{"compound": "product adduct in the gas-phase ligand-exchange reaction of HfF4 with Al(CH3)2Cl to give HfClF3 and Al(CH3)2F", "system": "singlet state", "method": "r2SCAN-D4//ωB97X-D3(BJ)", "remark": "not checked against measurements", "enthalpy at 298 K relative to the separated reactants [kJ/mol]": -149.2}
{"compound": "post-reactive complex in the gas-phase abstraction reaction of H atoms with MoF6 to give MoF5 and HF", "system": "spin-1/2 state", "method": "PW6B95-D3(BJ)//ωB97X-D3(BJ)", "remark": "not checked against measurements", "enthalpy at 298 K relative to the separated reactants [kJ/mol]": -240.6}
{"compound": "product adduct in the gas-phase ligand-exchange reaction of WOF4 with AlH(CH3)2 to give WH(O)F3 and Al(CH3)2F", "system": "singlet state", "method": "r2SCAN-D4//ωB97X-D3(BJ) (ωB97X-V for some structures)", "remark": "not checked against measurements", "enthalpy at 298 K relative to the separated reactants [kJ/mol]": -166.5}
{"compound": "precomplex for the vapor-phase addition of WCl5 to cyclic NHSiH2NHSiH2 forming W(NHSiH2NHSiH2Cl)Cl4", "system": "doublet; second reactant: a molecular model of a silazane ring of two Si; surface modeled: silicon nitride", "method": "PBE0-D3(BJ)//ωB97X-D3(BJ)", "remark": "not checked against measurements; a structure keeps a stray imaginary mode; strong spin-orbit coupling is left out", "enthalpy at 298 K relative to the separated reactants [kJ/mol]": -104.6}
{"compound": "intermediate species in the vapor-phase ligand exchange of MoI4 with AlH3 producing MoHI3 and AlH2I", "system": "triplet, with both the old and the new bonds, off the path", "method": "ωB97M-V//ωB97X-D3(BJ)", "remark": "not checked against measurements", "enthalpy at 298 K relative to the separated reactants [kJ/mol]": -104.0}
{"compound": "reaction intermediate of Co(CO)3 + SiH2Cl2 → CoH(SiHCl2)(CO)3 (oxidative addition, gas phase)", "system": "doublet, with both the old and the new bonds, off the path", "method": "PBE0-D3(BJ)//ωB97X-D3(BJ)", "remark": "not checked against measurements", "enthalpy at 298 K relative to the separated reactants [kJ/mol]": -45.2}
{"compound": "the reactant complex of the gas-phase oxygen transfer RhCl(CO) + N2O → RhOCl(CO) + N2", "system": "triplet", "method": "PBE0-D3(BJ)//ωB97X-D3(BJ)", "remark": "not checked against measurements", "enthalpy at 298 K relative to the separated reactants [kJ/mol]": -23.2}
{"compound": "precursor complex in the gas-phase ligand metathesis of ScCl3 with AlH(CH3)2 giving ScHCl2 and Al(CH3)2Cl", "system": "singlet state", "method": "PBE0-D3(BJ)//ωB97X-D3(BJ)", "remark": "not checked against measurements", "enthalpy at 298 K relative to the separated reactants [kJ/mol]": -143.6}
{"compound": "product complex of the gas-phase ligand exchange Ir(acac)(CO)2 + SiH2I2 → IrI(CO)2 + SiH2IOC(CH3)(CHC(CH3)(O))", "system": "singlet; acac: acetylacetonate", "method": "PBE0-D3(BJ)//ωB97X-D3(BJ)", "remark": "not checked against measurements", "enthalpy at 298 K relative to the separated reactants [kJ/mol]": -89.0}
{"compound": "entrance-channel complex for gas-phase MoOF4 + Si(OCH3)(OSiH3)3 → MoO(OSi(OSiH3)3)F3 + CH3F", "system": "singlet; second reactant: a molecular model of a methoxy group; surface modeled: silica", "method": "PW6B95-D3(BJ)//ωB97X-D3(BJ)", "remark": "not checked against measurements", "enthalpy at 298 K relative to the separated reactants [kJ/mol]": -79.3}
{"compound": "the reactant complex of the gas-phase protolysis NbF5 + H2O2 → Nb(OOH)F4 + HF", "system": "singlet", "method": "r2SCAN-D4//ωB97X-D3(BJ)", "remark": "not checked against measurements", "enthalpy at 298 K relative to the separated reactants [kJ/mol]": -72.9}
{"compound": "precursor complex in the gas-phase ligand metathesis of TaF5 with Al(CH3)2Cl giving TaClF4 and Al(CH3)2F", "system": "singlet state", "method": "PBE0-D3(BJ)//ωB97X-D3(BJ)", "remark": "not checked against measurements", "enthalpy at 298 K relative to the separated reactants [kJ/mol]": -92.0}
{"compound": "pre-reaction complex of the gas-phase insertion GaF3 + SiF2 → Ga(SiF3)F2", "system": "singlet state", "method": "ωB97M-V//ωB97X-D3(BJ)", "remark": "not checked against measurements", "enthalpy at 298 K relative to the separated reactants [kJ/mol]": -100.8}
{"compound": "the reactant complex of the gas-phase abstraction Ru(dmbd)(CO)3 + CH3 → Ru(CH3C(CH2)C(CH2)CH2)(CO)3 + CH4", "system": "doublet; dmbd: 2,3-dimethylbutadiene", "method": "r2SCAN-D4//ωB97X-D3(BJ)", "remark": "not checked against measurements", "enthalpy at 298 K relative to the separated reactants [kJ/mol]": -5.1}
{"compound": "intermediate of the gas-phase oxidative addition Ru(dmbd)(CO)2 + CH4 → RuH(dmbd)(CH3)(CO)2", "system": "singlet, with both the old and the new bonds; dmbd: 2,3-dimethylbutadiene", "method": "PW6B95-D3(BJ)//ωB97X-D3(BJ)", "remark": "not checked against measurements", "enthalpy at 298 K relative to the separated reactants [kJ/mol]": -20.9}
{"compound": "intermediate of the gas-phase ligand exchange Ir(acac)(CO)2 + Si2H6 → IrH(CO)2 + CH3C(O)CHC(CH3)OSiH2SiH3", "system": "singlet, whose only reacting bonds are the old Ir-O and the new Ir-H; acac: acetylacetonate", "method": "ωB97M-V//ωB97X-D3(BJ)", "remark": "not checked against measurements", "enthalpy at 298 K relative to the separated reactants [kJ/mol]": -48.3}
{"compound": "gas-phase complex formed between TaF5 and (CH3)2NNH2 before protolysis releases HF and leaves Ta(CH3N(CH3)NH)F4", "system": "singlet state", "method": "r2SCAN-D4//ωB97X-D3(BJ)", "remark": "not checked against measurements", "enthalpy at 298 K relative to the separated reactants [kJ/mol]": -137.1}
{"compound": "product complex of the gas-phase reaction HCl + Si(OH)3(Si(OH)3) → SiH(OH)3 + SiCl(OH)3", "system": "singlet; second reactant: a molecular model of an oxygen vacancy, which is an Si-Si bond; surface modeled: silica", "method": "PW6B95-D3(BJ)//ωB97X-D3(BJ)", "remark": "not checked against measurements", "enthalpy at 298 K relative to the separated reactants [kJ/mol]": -159.3}
{"compound": "the product complex of the gas-phase ligand exchange NbF5 + Al(CH3)3 → Nb(CH3)F4 + Al(CH3)2F", "system": "singlet", "method": "PBE0-D3(BJ)//ωB97X-D3(BJ)", "remark": "not checked against measurements", "enthalpy at 298 K relative to the separated reactants [kJ/mol]": -154.5}
{"compound": "the reactant complex of the gas-phase ligand exchange NbCl5 + SiH3N(CH3)2 → Nb(N(CH3)2)Cl4 + SiH3Cl", "system": "singlet", "method": "PW6B95-D3(BJ)//ωB97X-D3(BJ)", "remark": "not checked against measurements", "enthalpy at 298 K relative to the separated reactants [kJ/mol]": -76.5}
{"compound": "reactant complex of the gas-phase abstraction CuCl + CH3 → Cu + CH3Cl", "system": "spin-1/2 state", "method": "PW6B95-D3(BJ)//ωB97X-D3(BJ)", "remark": "not checked against measurements", "enthalpy at 298 K relative to the separated reactants [kJ/mol]": -118.8}
{"compound": "reactant complex of the gas-phase reaction CoCp(CO) + SiH(OSiH3)3 → CoH(Si(OSiH3)3)Cp(CO)", "system": "triplet; second reactant: a molecular model of a hydride; surface modeled: silica", "method": "PW6B95-D3(BJ)//ωB97X-D3(BJ)", "remark": "not checked against measurements", "enthalpy at 298 K relative to the separated reactants [kJ/mol]": -45.3}
{"compound": "intermediate of the gas-phase ligand exchange Ni(tmeda)Cl2 + AlH(CH3)2 → NiH(tmeda)Cl + Al(CH3)2Cl", "system": "triplet, with both the old and the new bonds; tmeda: tetramethylethylenediamine", "method": "PW6B95-D3(BJ)//ωB97X-D3(BJ)", "remark": "not checked against measurements", "enthalpy at 298 K relative to the separated reactants [kJ/mol]": -138.9}
{"compound": "pre-reaction complex for Mo(CO)5 + Si(NH2)(OSiH3)3 → MoH(NHSi(OSiH3)3)(CO)5 in the gas phase", "system": "singlet; second reactant: a molecular model of an amino group on oxide; surface modeled: silicon oxynitride", "method": "PW6B95-D3(BJ)//ωB97X-D3(BJ)", "remark": "not checked against measurements", "enthalpy at 298 K relative to the separated reactants [kJ/mol]": -123.0}
{"compound": "the reactant complex of the gas-phase ligand exchange RuF5 + SiH2Cl2 → RuClF4 + SiH2ClF", "system": "quartet", "method": "PBE0-D3(BJ)//ωB97X-D3(BJ)", "remark": "not checked against measurements", "enthalpy at 298 K relative to the separated reactants [kJ/mol]": -81.2}
{"compound": "an intermediate of the gas-phase reaction CoCp(CO)2 + Si(CH3)(OSiH3)3 → Co(CH3)(CO)2 + Si(OSiH3)3(cyclo[CHCHCHCHCH])", "system": "singlet, whose only reacting bonds are the old Co-C and the new Co-C; second reactant: a molecular model of a methyl; surface modeled: a low-k organosilicate", "method": "PBE0-D3(BJ)//ωB97X-D3(BJ)", "remark": "not checked against measurements", "enthalpy at 298 K relative to the separated reactants [kJ/mol]": 193.2}
{"compound": "reactant complex of the gas-phase reaction MoCp2 + Si(NH2)4 → MoH(NHSi(NH2)3)Cp2", "system": "triplet; second reactant: a molecular model of an amino group; surface modeled: silicon nitride", "method": "PW6B95-D3(BJ)//ωB97X-D3(BJ)", "remark": "not checked against measurements", "enthalpy at 298 K relative to the separated reactants [kJ/mol]": -22.6}
{"compound": "product complex of the gas-phase oxygen transfer Ir(MeCp) + N2O → IrO(MeCp) + N2", "system": "multiplicity = 3", "method": "ωB97M-V//ωB97X-D3(BJ)", "remark": "not checked against measurements; strong spin-orbit coupling is left out", "enthalpy at 298 K relative to the separated reactants [kJ/mol]": -355.4}
{"compound": "the product complex of the gas-phase ligand exchange Nb(CH3)3Cl2 + Al(CH3)3 → Nb(CH3)4Cl + Al(CH3)2Cl", "system": "singlet", "method": "ωB97M-V//ωB97X-D3(BJ)", "remark": "not checked against measurements", "enthalpy at 298 K relative to the separated reactants [kJ/mol]": -75.5}
{"compound": "the reactant complex of the gas-phase oxidative addition Ru(CO)4 + CH3OH → RuH(CH3O)(CO)4", "system": "singlet", "method": "PBE0-D3(BJ)//ωB97X-D3(BJ)", "remark": "not checked against measurements", "enthalpy at 298 K relative to the separated reactants [kJ/mol]": -32.9}
{"compound": "intermediate species in the vapor-phase ligand exchange of Rh(CH2CHCH2)(CO)2 with Al(CH3)3 producing Rh(CH3)(CO)2 and Al(CH2CHCH2)(CH3)2", "system": "on the singlet surface, new bonds made with the old ones still present", "method": "PW6B95-D3(BJ)//ωB97X-D3(BJ)", "remark": "not checked against measurements", "enthalpy at 298 K relative to the separated reactants [kJ/mol]": -6.8}
{"compound": "product complex of the gas-phase protolysis Ir(acac)(CO)2 + HCl → IrCl(CO)2 + Hacac", "system": "singlet; Hacac: acetylacetone (enol), acac: acetylacetonate", "method": "PBE0-D3(BJ)//ωB97X-D3(BJ)", "remark": "not checked against measurements", "enthalpy at 298 K relative to the separated reactants [kJ/mol]": -46.2}